## Sc2HfN3 (I4/mmm)
r2SCAN meta-GGA results
shear modulus: 184 GPa
Young's modulus: 439 GPa

## Dy3GaO6 (No. 36)
r2SCAN meta-GGA results
shear modulus: 70 GPa
Young's modulus: 183 GPa

## Ni2GaSi (P4/mmm)
r2SCAN meta-GGA results
shear modulus: 57.9 GPa
Young's modulus: 157 GPa

## Ni3As5 (No. 36)
r2SCAN meta-GGA results
shear modulus: 64 GPa
Young's modulus: 165 GPa